First-principles data

crystal, case, functional, zero-point correction to the activation barrier [eV]
"otherwise clean Si(001)-2×1, with its top layer of Ge", "reaction GeH2* → GeH* + H* (decomposition of an adsorbed fragment; the group's H moves to a surface Ge atom that is two bonds from its site) bridging the two atoms of one dimer (Ge and Ge), 2.36 nm² cell", r2SCAN+rVV10, -0.11